{"compound": "a-SiO2 with an OH site density of 4.1 sites/nm²", "system": "reaction Mo(CO)6 → Mo(CO)5* + CO at a full inhibitor layer of HCOOH (bound by HCOOH + OH* → CHO2* + H2O; 4.1 per nm²), 1.45 nm² cell", "method": "r2SCAN+rVV10", "remark": "not checked against measurements; one patch of a glass that a learned potential made; the slab has a lower form", "reaction energy from the separated reactants to the adsorbed products [eV]": 0.61}
{"compound": "conversion of surface-bound cyclo[CH(O)CHCHCHCHCH] to cyclo[CCHCHCH(O)CHCH] by O adatoms, with OH* as co-product, on Mo(110)", "method": "r2SCAN+rVV10//rev-vdW-DF2", "remark": "not checked against measurements", "ΔEr (each adsorbed species calculated separately) [eV]": 1.21}
{"compound": "reaction Ru(PhEt)* + O* → Ru(cyclo[C(CH2CH2)CHCHCHCHCH])* + OH* on Ru(10-15)", "system": "PhEt: ethylbenzene", "method": "RPBE//rev-vdW-DF2", "remark": "this method puts whole depositions too far uphill", "ΔEr (each adsorbed species calculated separately) [eV]": -0.02}
{"compound": "the reaction cyclo[CH(O)CHCH2CH2CHCH]* → chd* + O* on Rh(211)", "system": "chd: 1,3-cyclohexadiene", "method": "RPBE//rev-vdW-DF2", "remark": "not checked against measurements", "ΔEr (each adsorbed species calculated separately) [eV]": -1.62}
{"compound": "breakdown of SiF2CH3 already adsorbed on tungsten (110) into CH3* and SiF2*", "method": "rev-vdW-DF2", "remark": "not checked against measurements", "ΔEr (each adsorbed species calculated separately) [eV]": -0.24}
{"compound": "cleavage of hydrogen from surface-bound SiH2Cl, with SiHCl and H both staying adsorbed, on CoSi2(111) terminated by silicon", "method": "RPBE//rev-vdW-DF2", "remark": "not checked against measurements", "ΔEr (each adsorbed species calculated separately) [eV]": -0.35}
{"compound": "the reaction C2H6* → C2H5* + H* on Ir(211)", "method": "RPBE//rev-vdW-DF2", "remark": "not checked against measurements", "ΔEr (each adsorbed species calculated separately) [eV]": -0.61}
{"compound": "amorphous silicon nitride with 20 at.% incorporated H (SiN:H, simulated as Si44N62H26)", "system": "reaction Si-H + H2 → Si-H + H2 of one molecule with one Si-H bond, at one 1.47 Å bond picked for a low product, with the attacked Si bonded to 1 H and 3 N, and the leaving H to 1 Si", "method": "r2SCAN+rVV10", "remark": "this method missed its lab check on reaction energies; the glass is a bond-switching model; an exchange, so it measures only a rearrangement of the glass", "reaction energy ΔE (from the isolated molecule and bare glass, byproduct released as gas, negative if favorable) [eV]": 0.00}
{"compound": "clean TiN (100) facet", "system": "reaction WF6 → WF5* + F* at a full inhibitor layer of acetylacetone (enol) (bound by Hacac → C5H7O2* + ½ H2; 3.4 per nm²), 1.78 nm² cell", "method": "r2SCAN+rVV10", "remark": "not checked against measurements; a product has no bond to the surface, and might desorb; its electronic state is in doubt", "reaction energy from the separated reactants to the adsorbed products [eV]": -0.67}
{"compound": "clean p(2×2)-reconstructed Si(100) surface with buckled dimers", "system": "etch step (*Si)2(*SiI)SiI → the surface without it + SiI2(g) (SiI2 leaving, with its neighbour's I; once the site has reacted with 1 I2), 1.18 nm² cell", "method": "r2SCAN+rVV10", "remark": "not checked against measurements; for the first to leave a perfect terrace; it's only for a move to another site", "reaction energy to the adsorbed products, before desorption [eV]": 2.78}
{"compound": "a-HfO2 with an OH site density of 6.7 sites/nm²", "system": "reaction SiMe2(NMe2)2 → SiMe2(NMe2)* + NMe2* (SiMe2(NMe2)2 = bis(dimethylamino)dimethylsilane), 1.19 nm² cell", "method": "optB88-vdW//r2SCAN+rVV10", "remark": "not checked against measurements; one patch of a glass that a learned potential made; other bonds change too", "energy change from isolated reactants to adsorbed products, surface annealed [eV]": -0.76}